Simulation summary

r²SCAN run on ferroelectric orthorhombic hafnium dioxide, H interstitial paired with a Ti dopant on a Hf site, charge -2, C1 symmetry, local vibrational mode: the 2nd highest of 3 finished: change in harmonic wavenumber upon deuteration at the defect's H site = -395.3 cm-1, harmonic isotopic frequency ratio ω_H/ω_D (D substituted for the H atom of the defect) = 1.393
r²SCAN run on cubic dicopper oxide (Pn-3m, cubic), H interstitial paired with a Zn dopant on a Cu site, lowest-energy structure taken separately for each charge (remark: not checked against measurements) finished: lowest principal elastic dipole moment at charge 0 (positive sign: defect expands the lattice) = 1.5 eV, middle principal value of the elastic dipole tensor P_ij at q = 0 (positive = expands the crystal) = 2.3 eV, largest eigenvalue of the defect force-dipole tensor at charge 0 (positive when the defect expands the lattice) = 4.3 eV
r²SCAN with semicore states run on amorphous In-Ga-Zn-O (In:Ga:Zn = 1:4:1), O atom (bonded to 1 In, 2 Ga and 1 Zn at 1.88 to 2.18 Å), sample 8, generated by quenching, no defect introduced (remark: such values missed their lab check; a learned potential made the glass) finished: ¹⁷O quadrupolar coupling constant C_Q = 1.66 MHz
optB88-vdW//rev-vdW-DF2 run on the reaction CHOH* → HCO* + H* on Al/Ru-terminated RuAl(110) (remark: not checked against measurements) finished: surface reaction energy ΔE, each adsorbate in its own cell = -0.88 eV
LAK on r²SCAN geometries run on Ge (Fd-3m) with V on 0.781% of the Ge sites (3.4×10²⁰ cm⁻³), periodic array of neutral dopants, at the undoped r2SCAN lattice, no spin-orbit coupling, conduction band edge taken at L (remark: not checked against measurements) finished: calculated undoped host band gap = 0.754 eV
r²SCAN run on tetragonal TiTaN₂ (titanium tantalum nitride) (I4₁/amd, tetragonal), O bound to the Ti vacancy, O with 1 Ti + 2 Ta + 3 N neighbours (remark: the real crystal is probably full of vacancies, unlike this ideal one) finished: shortest oxygen-titanium distance = 1.95 Å, shortest oxygen-tantalum distance = 2.00 Å, shortest oxygen-nitrogen distance = 2.16 Å, O–vacancy distance (vacancy on the nearest ideal Ti site) = 1.19 Å
r²SCAN run on zinc-blende InP (F-43m), Be on In's site next to P on In's site, charge 0, Cs symmetry, local vibrational mode: the 11th highest of 13 found about its light atoms, in a phonon gap (remark: further local modes may be missing) finished: kinetic energy distribution (KED) fraction for one indium atom in the vicinity of the defect = 0.02
PBEsol run on clean Mo(110) surface, band of the umbrella of CH3 bonded to Ga and Mo (one mode per cell) at the reacting site after the step GaMe3 → GaMe2* + Me*, A_cell = 1.1 nm² (remark: not checked against measurements; the product may have lower forms) finished: infrared intensity per cell for polarization perpendicular to the surface = 0.3 km/mol
PBEsol run on bare beta-Ga₂O₃ (010), band of the torsion of CH3 bonded to Si (mixed with the rock of CH3 bonded to Si; one mode per cell) at the reacting site after the step SiMe3(NMe2) → SiMe3* + NMe2*, A_cell = 1.4 nm² (remark: not checked against measurements; the product may have lower forms; less sure, as it couples to atoms that were held; rough, from few k-points) finished: absolute IR intensity A per cell (E ∥ surface, both directions summed) = 9.6 km/mol
PBE0-D3(BJ)//ωB97X-D3(BJ) run on product complex of the gas-phase protolysis Mo(CH2CHCH2)Cp(CO)2 + HBr → MoCpBr(CO)2 + CH3CHCH2, singlet spin state (remark: not checked against measurements) finished: 298 K enthalpy referenced to the isolated reactants = -82.7 kJ/mol
optB86b-vdW run on AbbA BccB-to-AbbA CaaC sliding path of the Se-Ga-Ga-Te-Te-Ga-Ga-Se (bottom to top) Ga₂SeTe bilayer of GaSe-type layers, atomic planes listed from the bottom, A/B/C for anions and a/b/c for cations (remark: not checked against measurements; sensitive to the choice of valence shells) finished: formation energy of a shear domain wall within the FK model = 0.696 eV/nm, γ_DW (tensile, Frenkel-Kontorova) = 1.114 eV/nm, width of a tensile domain wall in the Frenkel–Kontorova model = 6.27 nm
r²SCAN molecular dynamics run on tungsten diselenide, selenium recoil atom, 2H, bonded to 3 W, 150 atoms at 0 K, r2SCAN+rVV10 lattice, kick [-1 0.24 0.76 0.03], 38° off bond, 1.0 Å impact parameter with the Se atom 3.1 Å ahead, one run after a 27.1 eV kick finished: E_kin of the PKA at 697.46 fs = 0.28 eV, E_kin of the PKA at 1042.46 fs = 0.01 eV